First-principles data

r2SCAN+rVV10 run on amorphous Si3N4 with 4.3 NH2 and 4.3 NH per nm², carrying the product of RuCpEt(CO)2 → RuC9H10O2* (with new covalent bonds), reaction Ru(C5H5)Et(CO)2* + H2 → RuHEt(CO)2* + CpH, A = 1.16 nm² per cell (remark: not checked against measurements; its edge-sharing tetrahedra may be unusually reactive; one patch of a glass that a learned potential made; the reference surface relaxed to a lower form; the slab has a lower form) finished: barrier height measured from the adsorbed state = 1.74 eV, TS energy relative to separated reactants = 1.66 eV, final-state energy with products adsorbed, relative to reactants at infinite separation = 1.15 eV, ΔEr for non-interacting reactants going to non-interacting products = 1.92 eV, ΔE_des (gaseous product) = 0.77 eV
transition-state theory on HSE06-D3(BJ)//r2SCAN+rVV10 run on a-SiO2 slab with 4.1 surface OH per nm², reaction RuCpEt(CO)2 → Ru(C5H5)Et(CO)* + CO (RuCpEt(CO)2 = dicarbonyl(cyclopentadienyl)(ethyl)ruthenium) at a full inhibitor layer of acetic acid (bound by AcOH + OH* → C2H3O2* + H2O; 3.4 per nm²), at a gas pressure of 10 Pa, in a 1.45 nm² simulation cell (remark: not checked against measurements; an unconfirmed saddle; one patch of a glass that a learned potential made; the separated products may be too high; the slab has a lower form; with estimated vibrations) finished: log10 of the site-normalized net reaction rate in s⁻¹ at 150 °C, with competing channels neglected = -20.2, log10 of the site-normalized net reaction rate in s⁻¹ at 250 °C, with competing channels neglected = -16.5, log10 of the site-normalized net reaction rate in s⁻¹ at 350 °C, with competing channels neglected = -14.0
transition-state theory on optB88-vdW//r2SCAN+rVV10 run on clean (100)-oriented TiN surface, reaction RuCpEt(CO)2 → Ru(C5H5)Et(CO)* + CO* (RuCpEt(CO)2 = dicarbonyl(cyclopentadienyl)(ethyl)ruthenium) at a full inhibitor layer of acetic acid (bound by AcOH → C2H3O2* + ½ H2; 5.6 per nm²), at a gas pressure of 10 Pa, in a 1.78 nm² simulation cell (remark: not checked against measurements; a product has no bond to the surface, and might desorb; an unconfirmed saddle; its electronic state is in doubt; the product can fall back, so it assumes a further step that takes 1 s; with estimated vibrations) finished: log10 of the site-normalized net reaction rate in s⁻¹ at 150 °C, with competing channels neglected = -34.8, log10 of the site-normalized net reaction rate in s⁻¹ at 250 °C, with competing channels neglected = -31.3, log10 of the site-normalized net reaction rate in s⁻¹ at 350 °C, with competing channels neglected = -28.9
transition-state theory on r2SCAN+rVV10 run on Ru(0001) (clean surface), reaction MoCl5 → MoCl4* + Cl* at a full inhibitor layer of butylphosphonic acid (bound by BuPO3H2 → PC4H10O3* + ½ H2; 5.7 per nm²), less one molecule per cell,, at a gas pressure of 10 Pa, in a 1.57 nm² simulation cell (remark: not checked against measurements; an inhibitor lifts off the surface, over an unknown barrier; each molecule is taken to wait as the bound ion; from a constrained structure, not a true saddle; includes a rearrangement of the surface; other bonds change too; the adsorbed precursor is ionized, so this holds only at about one per cell; the inhibitors move aside, over an unknown barrier; the reference layer relaxed to a lower form; the top may be a constrained point on the way into the layer; with estimated vibrations) finished: log10 of the first-order pre-exponential factor for reaction of the adsorbed species in s⁻¹ at 400 °C = 11.8